Calculated properties

When Ni3HgAlGa (Pmmm) (-0.5% biaxial strain in the (001) plane) is calculated with r²SCAN, the calculated band gap is 0.00 eV.